trigonal Ti$_{5}$NbCN$_{5}$ (P3m1, trigonal) by r2SCAN+D3(BJ)-ATM -> electronic DOS in a window of about ±0.4 eV centered on the Fermi energy 0.380 states/eV per atom
orthorhombic AgPS (Pnma, orthorhombic), +1.2% biaxial strain in the (001) plane by SG4 -> electronic DOS in a window of about ±0.4 eV centered on the Fermi energy 0.077 states/eV per atom, strain energy E$_{s}$ 1.409 meV atom⁻¹, average in-plane stress (tensile positive) 0.960 GPa
orthorhombic CaIn$_{2}$Zn$_{2}$ (Fmmm, orthorhombic) by DFT (PBEsol) -> electronic DOS in a window of about ±0.4 eV centered on the Fermi energy 0.378 states/eV per atom, maximum zone-centre vibrational frequency of the computational cell 241.3 cm⁻¹
hexagonal ZnTa$_{3}$B$_{8}$ (P6/mmm, hexagonal), on the lattice of MgTa3B8 by DFT (r2SCAN) -> electronic DOS in a window of about ±0.4 eV centered on the Fermi energy 0.225 states/eV per atom
monoclinic Cr$_{2}$AlC (C2/m, monoclinic) by hybrid DFT (HSE06) -> electronic DOS in a window of about ±0.4 eV centered on the Fermi energy 0.239 states/eV per atom, spin polarization around the Fermi energy 12.36 %, largest single-site spin moment (m$_{max}$) 2.760 μB
Ba2Sr3Pt (C2/m) by SOGGA -> electronic DOS in a window of about ±0.4 eV centered on the Fermi energy 1.012 states/eV per atom
monoclinic BaCa$_{3}$Ag$_{4}$Sn$_{4}$ (C2, monoclinic) by BLYP -> electronic DOS in a window of about ±0.4 eV centered on the Fermi energy 0.332 states/eV per atom
Sc6As2PSb3 (C2/m) by hybrid DFT (HSE06) -> electronic DOS in a window of about ±0.4 eV centered on the Fermi energy 0.135 states/eV per atom
Ta6C5 (C2/m), +2% biaxial strain in the (001) plane by DFT (PBEsol) -> electronic DOS in a window of about ±0.4 eV centered on the Fermi energy 0.320 states/eV per atom, strain energy E$_{s}$ 15.23 meV atom⁻¹, average in-plane stress (tensile positive) 10.06 GPa
rhombohedral Sr$_{3}$CuAg$_{2}$As$_{3}$ (R32, rhombohedral) by DFT (PBEsol) -> electronic DOS in a window of about ±0.4 eV centered on the Fermi energy 0.219 states/eV per atom, G$_{VRH}$ 34.02 GPa, VRH Young's modulus 85.63 GPa, maximum zone-centre vibrational frequency of the computational cell 224.9 cm⁻¹, mixing energy relative to SrCuAs and SrAgAs in the P$\bar{6}$m2 structure -1.181 meV atom⁻¹, ν$_{H}$ 0.259
CoIrPt8 (P4/m) by revTPSS -> electronic DOS in a window of about ±0.4 eV centered on the Fermi energy 1.244 states/eV per atom, spin polarization around the Fermi energy -8.75 %, largest single-site spin moment (m$_{max}$) 2.114 μB
La2MgNTl (#123) by DFT (PBEsol) -> electronic DOS in a window of about ±0.4 eV centered on the Fermi energy 0.469 states/eV per atom
ZrCuAl (Imma) by PBEsol+SOC (remark: doubtful: a missing or small moment may come from starting with too little spin, or none) -> electronic DOS in a window of about ±0.4 eV centered on the Fermi energy 0.965 states/eV per atom, largest single-site spin moment (m$_{max}$) 0.000 μB
CGe8Si3 (P3m1) by DFT (PBEsol) -> electronic DOS in a window of about ±0.4 eV centered on the Fermi energy 0.122 states/eV per atom, G$_{VRH}$ 47.50 GPa, VRH Young's modulus 119.2 GPa, elastic constant C$_{11}$ 140.8 GPa, elastic constant C$_{12}$ 57.64 GPa, elastic constant C$_{13}$ 33.56 GPa
monoclinic NbVRu (Cm, monoclinic) by mBEEF -> electronic DOS in a window of about ±0.4 eV centered on the Fermi energy 0.822 states/eV per atom
tetragonal Rh$_{8}$CuAu (P4/m, tetragonal) by LAK -> electronic DOS in a window of about ±0.4 eV centered on the Fermi energy 1.284 states/eV per atom